Simulation summary

Calculations on an additional C atom in a-Mo₂C (single-cell result, most stable binding site, local environment Mo 1.99, 2.02, 2.10, 2.13, 2.16 Å, without zero-point energy) with PBEsol on rescaled r2SCAN geometries (remark: not checked against measurements; a learned potential made the glass) yield a solution energy at the most stable site (per atom, from diamond) of -0.12 eV. With DD-PBE0 on r2SCAN geometries, we obtain for an interstitial Bi impurity in hydrogenated silicon nitride dielectric (amorphous SiN:H, [H] = 20 at.%) (charge q = +3, EF − E_VBM = Eg/2, mean of the per-cell minimum-energy sites) (remark: not checked against measurements; the glass is a bond-switching model; the guest binds to a flaw of the glass in some cells) a solution energy (against a free Bi atom) of 2.87 eV.